First-principles data

At the r²SCAN level, Li3Nb4O12V [P1] shows a width of the spectral range with hyperbolic behavior of 0.00 eV, a chroma of 10, a L* of 42, an a* value of 10, a CIELAB b* of 0.0 and a minimum ħω_p over polarizations of 0.92 eV.